PBEsol run on Y4Sc3InN8 (P2/m), -2% strain applied along the [001] axis (remark: doubtful: the gap is so narrow that the bands may be inverted) finished: mh* (harmonic average over directions) = 0.389 m_0
LDA run on NaInF4 (R-3m) (remark: doubtful) finished: mh* (harmonic average over directions) = 3.799 m_0
r2SCAN run on HfZr3O8 (P1) (remark: doubtful) finished: mh* (harmonic average over directions) = 2.613 m_0
TASK run on CaCdAsI (Pmm2) (remark: doubtful) finished: mh* (harmonic average over directions) = 1.960 m_0
r2SCAN run on SnGe4Si7 (Cm) (remark: doubtful: the gap is so narrow that the bands may be inverted) finished: mh* (harmonic average over directions) = 0.178 m_0
PBE run on PbZnSSe (R3m) (remark: doubtful) finished: mh* (harmonic average over directions) = 0.683 m_0
vdW-DF-cx run on W4S5Se3 (P3m1) finished: mh* (harmonic average over directions) = 0.813 m_0
LDA run on SrCaSn2O6 (Fm-3m) (remark: doubtful) finished: mh* (harmonic average over directions) = 0.997 m_0
r²SCAN+rVV10 run on SnSiC2 (P-4m2) finished: mh* (harmonic average over directions) = 0.364 m_0
LAK run on Y2InN3 (Immm) (remark: doubtful) finished: mh* (harmonic average over directions) = 0.593 m_0
PBEsol run on BaB2S4 (Cc), +1.2% biaxial strain in the (100) plane (remark: doubtful) finished: mh* (harmonic average over directions) = 2.145 m_0
PBEsol run on Sc8AlInN10 (P4/m), shear strain of +4.5% between the [110] and [001] directions finished: mh* (harmonic average over directions) = 0.406 m_0, strain energy = 11.44 meV per atom, stress in shear = 7.334 GPa